Formula, System, Theory, Remark, O 1s BE shift (initial state only) vs. mean O BE of the defect-free film [eV], "O 1s binding energy shift in the initial-state approximation, relative to the same atom without the defect [eV]"
amorphous InGaZnO4 (a-InGaZnO4), "O atom (bonded to 2 In, 1 Ga and 1 Zn; 3.42 Å from the defect) at an O vacancy holding one H (charge -1; as H on metal; the missing O was bonded to 3 In and 1 Ga; nearest metals Ga at 1.5 Å, Zn at 1.9 Å, Ga at 2.2 Å, Zn at 3.2 Å and Ga at 3.3 Å)", r²SCAN, "not checked against measurements; a learned potential made the glass; metals trap two of the electrons, and in HSE06 such forms are almost never as stable as charge +1; without the cell's charged background, about 0.2 eV higher per unit of positive charge; with the core hole its sign may differ", -0.55, -0.12